Q: What does r2SCAN+rVV10 give for the etch step XeF2(g) → 2 F (each on 1 In) + Xe (near the surface, with no covalent bond to it) (XeF2 breaking its Xe-F bond) on unpassivated InP(110) surface (1.47 nm² cell)?
A: The fluorine-xenon distance in the transition-state geometry, for the bond that breaks is 2.36 Å and the minimum possible magnitude of the TS imaginary frequency is 151 1/cm.